Simulation summary

DFT-PBE predicts that AlGaIn2N4 [P3m1, trigonal] has a modulus of rigidity (Hill average) of 70.02 GPa, a Hill-averaged Young's modulus of 181.0 GPa, an elastic stiffness constant C11 of 241.0 GPa, an elastic stiffness constant C12 of 96.38 GPa and an elastic stiffness constant C13 of 87.01 GPa.
CHGNet 0.3.0 (machine-learned potential) gives rocksalt HgS [Fm-3m, cubic] a modulus of rigidity (Hill average) of 5.44 GPa, a Hill-averaged Young's modulus of 15.85 GPa, an elastic stiffness constant C11 of 66.24 GPa, an elastic stiffness constant C12 of 58.36 GPa, an elastic stiffness constant C44 of 6.75 GPa and a ν (Hill average) of 0.457.